DFT results

Formula; Symmetry; Case; Method; Surface energy per unit area [J/m2]
GaSiSe; P63mc; (11-26) surface; r2SCAN+D4; 0.99